First-principles data

Compound & Symmetry & System & Functional & Average DOS within approximately ±0.4 eV of the Fermi level [states/eV per atom] \\
\hline
GaZn$_{2}$BaP & I4mm & - & DFT-HSE06 & 0.142 \\
PtRhY & C2/m & substitutional Ni on the Rh site (Ni$_{Rh}$), on 1 of 12 sublattice sites & HSE12s & 0.609 \\